Simulation summary

r²SCAN+rVV10 predicts that amorphous Zr0.36La0.26Nb0.23Y0.15Ox (remark: a learned potential made the glass) has a mass density of 5.546 g/cm^3, a Young's modulus of 110 GPa, a mean cation coordination number of 6.58, an average bond distance of 2.237 Å and a ΔEf of -3.55 eV per atom.
r²SCAN+rVV10 gives amorphous HfSiOx (Hf:Si = 61:39) (remark: a learned potential made the glass) a mass density of 6.662 g/cm^3, a Young's modulus of 116 GPa, a mean cation coordination number of 5.38, an average bond distance of 1.963 Å and a ΔEf of -3.40 eV per atom.
r²SCAN+rVV10 predicts that amorphous hafnium silicon zirconium oxynitride (Hf0.58Si0.3Zr0.12O0.938N0.708) (remark: a learned potential made the glass) has a mass density of 7.612 g/cm^3, a Young's modulus of 154 GPa, a mean cation coordination number of 5.50, an average bond distance of 2.046 Å and a ΔEf of -2.60 eV per atom.
r²SCAN+rVV10 gives amorphous La0.57Hf0.35Al0.08Ox (remark: a learned potential made the glass) a mass density of 7.022 g/cm^3, a Young's modulus of 97.6 GPa, a mean cation coordination number of 6.27, an average bond distance of 2.318 Å and a ΔEf of -3.71 eV per atom.
r²SCAN+rVV10 gives amorphous Hf0.62La0.3Ti0.08Ox (remark: a learned potential made the glass) a mass density of 7.952 g/cm^3, a Young's modulus of 118 GPa, a mean cation coordination number of 6.45, an average bond distance of 2.219 Å and a ΔEf of -3.73 eV per atom.
r²SCAN+rVV10 predicts that amorphous Ta80Y13Al7 oxide (remark: a learned potential made the glass) has a mass density of 7.222 g/cm^3, a Young's modulus of 91.4 GPa, a mean cation coordination number of 5.71, an average bond distance of 2.007 Å and a ΔEf of -3.15 eV per atom.
r²SCAN+rVV10 gives amorphous Ga–Sb–Te–Se (17 at.% Ga, 27 at.% Sb, 50 at.% Te and 6 at.% Se) (remark: a learned potential made the glass) a mass density of 5.581 g/cm^3, a Young's modulus of 21.8 GPa, a mean coordination of 2.89, an average bond distance of 2.761 Å and a ΔEf of -0.142 eV per atom.
r²SCAN+rVV10 gives amorphous AlSrOx (Al:Sr = 88:12) (remark: a learned potential made the glass) a mass density of 3.307 g/cm^3, a Young's modulus of 129 GPa, a mean cation coordination number of 4.83, an average bond distance of 1.963 Å and a ΔEf of -3.24 eV per atom.
r2SCAN meta-GGA predicts that Co–Y glass (81 at.% Co and 19 at.% Y) (remark: a learned potential made the glass) has a mass density of 7.458 g/cm^3, an average bond distance of 2.708 Å and a ΔEf of 0.0144 eV per atom.
r²SCAN+rVV10 predicts that amorphous Ge–Sb–Te–Se (18 at.% Ge, 5 at.% Sb, 50 at.% Te and 27 at.% Se) (remark: a learned potential made the glass) has a mass density of 5.099 g/cm^3, a Young's modulus of 17.9 GPa, a mean coordination of 2.49, an average bond distance of 2.611 Å and a ΔEf of -0.0281 eV per atom.
r2SCAN meta-GGA predicts that Fe–B glass (65 at.% Fe and 35 at.% B) (remark: a learned potential made the glass) has a mass density of 7.034 g/cm^3, a mean coordination of 11.8, an average bond distance of 2.376 Å and a ΔEf of -0.0443 eV per atom.
r²SCAN+rVV10 predicts that amorphous Ti0.73Ge0.18Ta0.09Ox (remark: a learned potential made the glass) has a mass density of 4.472 g/cm^3, a Young's modulus of 108 GPa, a mean cation coordination number of 5.41, an average bond distance of 1.916 Å and a ΔEf of -2.98 eV per atom.